DFT results

HSE predicts that an O vacancy in amorphous In-Ga-Zn oxide (In:Ga:Zn = 3:1:1) (168-atom sample no. 5, Fermi level at the conduction band minimum, against ½O2) (remark: a learned potential made the glass; not checked against measurements) has a formation energy of the energetically most favourable site, charge +2 of 2.15 eV and a formation energy of the energetically most favourable site, charge 0 of 2.39 eV.
r²SCAN gives a-In-Ga-Zn-O (In:Ga:Zn = 3:1:2) containing an H_i defect (168-atom sample no. 6, Fermi level at the conduction band minimum, against ½H2) (remark: a learned potential made the glass; not checked against measurements; includes a lasting rearrangement of the glass) a defect formation energy at the lowest-energy site (q = -1, OH beside two trapped electrons) of 1.09 eV.
HSE06 (relaxed in HSE06) predicts that interstitial H in amorphous In-Ga-Zn oxide (In:Ga:Zn = 1:3:2) (168-atom sample no. 8, Fermi level at the conduction band minimum, against ½H2) (remark: a learned potential made the glass; not checked against measurements; includes a lasting rearrangement of the glass) has a defect formation energy at the lowest-energy site (q = -1, OH beside two trapped electrons) of -0.68 eV.
HSE06 (relaxed in HSE06) predicts that V_O in a-In-Ga-Zn-O (In:Ga:Zn = 1:4:1) (174-atom sample no. 2, Fermi level at the conduction band minimum, against ½O2) (remark: a learned potential made the glass; not checked against measurements) has a formation energy of the energetically most favourable site, charge +2 of 3.05 eV and a formation energy of the energetically most favourable site, charge 0 of 2.68 eV.
HISS predicts that interstitial H in amorphous Ga-Zn oxide (Ga:Zn = 5:1) (174-atom sample no. 1, Fermi level at the conduction band minimum, against ½H2) (remark: a learned potential made the glass; not checked against measurements; includes a lasting rearrangement of the glass) has a defect formation energy at the lowest-energy site (q = -1, OH beside two trapped electrons) of -0.46 eV.
r²SCAN gives interstitial H in amorphous In-Ga-Zn oxide (In:Ga:Zn = 2:1:1) (171-atom sample no. 1, Fermi level at the conduction band minimum, against ½H2) (remark: a learned potential made the glass; not checked against measurements; includes a lasting rearrangement of the glass) a defect formation energy at the lowest-energy site (q = -1, OH beside two trapped electrons) of 0.28 eV.
HSE gives interstitial H in amorphous InGaZnO4 (mean over samples, Fermi level at the conduction band minimum, against ½H2) (remark: a learned potential made the glass; not checked against measurements) a formation energy of the energetically most favourable site, charge +1 of -1.07 eV and a defect formation energy at the lowest-energy site (q = -1, only the hydride counted for q = -1) of 0.64 eV.
HISS gives a-In-Ga-Zn-O (In:Ga:Zn = 1:2:1) containing an H_i defect (171-atom sample no. 5, Fermi level at the conduction band minimum, against ½H2) (remark: a learned potential made the glass; not checked against measurements; includes a lasting rearrangement of the glass) a defect formation energy at the lowest-energy site (q = -1, OH beside two trapped electrons) of -0.87 eV.
HSE gives a-In-Ga-Zn-O (In:Ga:Zn = 2:3:1) containing an H_i defect (174-atom sample no. 7, Fermi level at the conduction band minimum, against ½H2) (remark: a learned potential made the glass; not checked against measurements) a formation energy of the energetically most favourable site, charge +1 of -1.09 eV, a defect formation energy at the lowest-energy site (q = -1, only the hydride counted for q = -1) of 0.48 eV and a defect formation energy at the lowest-energy site (q = -1, OH beside two trapped electrons) of 0.31 eV.
HISS gives a-In-Ga-Zn-O (In:Ga:Zn = 3:2:1) containing an H_i defect (174-atom sample no. 1, Fermi level at the conduction band minimum, against ½H2) (remark: a learned potential made the glass; not checked against measurements) a formation energy of the energetically most favourable site, charge +1 of -0.80 eV and a defect formation energy at the lowest-energy site (q = -1, only the hydride counted for q = -1) of 0.21 eV.
DD-PBE0 gives interstitial H in amorphous In-Ga oxide (In:Ga = 1:1) (180-atom sample no. 5, Fermi level at the conduction band minimum, against ½H2) (remark: a learned potential made the glass; not checked against measurements; includes a lasting rearrangement of the glass) a defect formation energy at the lowest-energy site (q = -1, OH beside two trapped electrons) of -0.15 eV.
HSE06 (relaxed in HSE06) gives oxygen vacancy in amorphous gallium–zinc oxide (Ga:Zn atomic ratio 1:2) (156-atom sample no. 6, Fermi level at the conduction band minimum, against ½O2) (remark: a learned potential made the glass; not checked against measurements) a formation energy of the energetically most favourable site, charge +2 of 3.59 eV.